{"formula": "Ti2N", "sg": "P4_2/mnm", "case": "gold impurity atoms dissolved, rich limits set by the pure elements or spontaneous vacancies, ignoring other compounds", "xc": "optB86b-vdW on r²SCAN geometries", "remark": "the same calculation in r2SCAN missed its lab check; this route is in doubt", "equilibrium activation energy of diffusion by Ti vacancies, from its most stable site (Ti-rich) [eV]": 4.97, "equilibrium activation energy of diffusion by Ti vacancies, from its most stable site (N-rich) [eV]": 2.57}
{"formula": "TiC", "sg": "Fm-3m", "case": "tungsten impurity atoms dissolved, rich limits set by the pure elements or spontaneous vacancies, ignoring other compounds", "xc": "optB86b-vdW on r²SCAN geometries", "remark": "the same calculation in r2SCAN missed its lab check; this route is in doubt", "equilibrium activation energy of diffusion by Ti vacancies, from its most stable site (Ti-rich) [eV]": 10.59, "equilibrium activation energy of diffusion by Ti vacancies, from its most stable site (C-rich) [eV]": 9.72}